First-principles data

HSE06 predicts that Cu2TiF6 (P-31m, No. 162) has a calculated minimum direct energy gap of 2.08 eV.

r2SCAN predicts that Rb2Pt3CdTl4 (P6/mmm) has a mass per unit volume of 7.51 g/cc, a cohesive energy per atom of 3.05 eV/atom and a density of states at the Fermi energy of 0.344 per eV per atom.

r2SCAN+rVV10 gives H-phase Ti2AlN a volume per atom of 13.0 A^3/atom.

r2SCAN predicts that B in Si(001) under +3% strain exposed to As at Δμ_As = −0.055 eV has a specific surface energy of 0.584 J/m2, a potential at the clearing threshold of -0.896 eV, a surface stress (mean) of 2.00 N/m, a distance from a phase boundary of 0.78 eV and an E_seg of 0.0992 eV.

r2SCAN predicts that the CeNi4In(100) surface (F-43m, No. 216) has a specific surface energy of 1.43 J/m2.

r2SCAN+rVV10 gives KNaS (Pnma, No. 62) a volume per atom of 24.5 A^3/atom.

PBE-D3(BJ) predicts that the CAN-structured BPO4 molecular sieve under 2.5 bar at 260 K has an energy relative to quartz of 1.44 kJ/mol per T.

r2SCAN predicts that MgZn2-type Cu2Cd has a formation energy per atom of 0.00 eV/atom. Measurements on Cu2Cd (MgZn2 type (C14), P63/mmc) find a formation enthalpy of -6.4 kJ/mol (298 K).

r2SCAN predicts that Zn2GeS4 (I-42m, No. 121) has a calculated minimum direct energy gap of 2.95 eV.

r2SCAN gives Ca3(CN2)S2 (C2/m, No. 12) a net spin moment of 0.00 μB/atom.

r2SCAN+rVV10 predicts that the Th7Co3(10-10) surface (P6_3mc, No. 186) (ISPIN = 1) has a vacuum work function of 3.01 eV.

r2SCAN predicts that ordered Mg0.5Zn0.5O (P4/mmm, No. 123) has a r2SCAN high-frequency relative permittivity of 3.86.

r2SCAN, against HSE06's band edges gives the H self-interstitial in ZnHTe (P3m1, No. 156) a donor energy level below the bottom of the conduction band of 0.78 eV, an acceptor level of interstitial hydrogen above the valence-band maximum of 1.32 eV and a min(E_T − E_V, E_C − E_T) for the deepest defect level of 0.78 eV.

r2SCAN+rVV10 gives Gd2TeS2 (Immm, No. 71) a formation energy per atom of -2.11 eV/atom.

LDA predicts that Pb3Cl2F4 (I4/mmm, No. 139) has a net spin moment of 0.00 μB/atom.

r2SCAN with broken-symmetry determinants predicts that the negatively charged NV center in cubic SiC with Ge at three cap sites and strain components of −2%, −2% and +1.5% has a singlet–triplet gap (E_S − E_T) of 0.20 eV.

r2SCAN with spin-orbit coupling predicts that Li2OsO5 (I4mm, No. 107) has a valence-band-edge spin splitting calculated with r²SCAN of 0.000 meV, a r2SCAN-calculated Rashba SOC parameter α of the VB edge of 0.00 eV Å, a r2SCAN spin splitting at the conduction band minimum of 15 meV, a r2SCAN Rashba coefficient α_R at the CBM of 0.17 eV Å and a proportion of conduction band edge spin polarization along one axis, r2SCAN meta-GGA of 52 %.

PBE gives the CrB-type nickel monoboride(130) surface (ISPIN = 1) a vacuum work function of 5.26 eV.

r2SCAN, averaged at 300 K gives LaBi3O4I4 (Amm2, No. 38) a ⟨m_h*⟩ of 0.99 m0.

r2SCAN predicts that PdAuSb2 (P-3m1, No. 164) has a mass per unit volume of 10.19 g/cc, a formation energy with respect to competing phases of 28 meV atom⁻¹, a cohesive energy per atom of 3.36 eV/atom and a density of states at the Fermi energy of 0.39 per eV per atom.

r2SCAN predicts that NiPtSi (Pnma, No. 62) has a mass per unit volume of 12.39 g/cc, a cohesive energy per atom of 5.63 eV/atom and a density of states at the Fermi energy of 0.156 per eV per atom.

r2SCAN predicts that Sc2Ti2O7 (Fd-3m, No. 227) has a formation energy per atom of -3.48 eV/atom.

PBE gives CsCl-type iron monosilicide a volume per atom of 10.5 A^3/atom.

r2SCAN predicts that ZnS2O6F2 (R-3) has a mass per unit volume of 2.87 g/cc, a formation energy with respect to competing phases of -47 meV atom⁻¹ and a cohesive energy per atom of 4.03 eV/atom.